the gas-phase reaction SiMe3(NSi2H6) → SiMe3 + NSi2H6, NSi2H6: disilylamido by CCSD(T)//PBE0-D3(BJ) (remark: not checked against measurements) → BDE_298 489.9 kJ mol⁻¹
gaseous CrS, name: chromium monosulfide by ωB97X-D3(BJ) → d(Cr–S) 2.126 Å